{"formula": "LaScNi17", "sg": "R3m", "xc": "r²SCAN", "mean atomic volume [A^3/atom]": 12.3}
{"formula": "orthorhombic NiLaN3", "sg": "Cmmm, orthorhombic", "xc": "r²SCAN", "reflectance at 450 nm [%]": 44, "reflectance at 550 nm [%]": 42, "reflectance at 633 nm [%]": 45, "reflectance at 650 nm [%]": 45}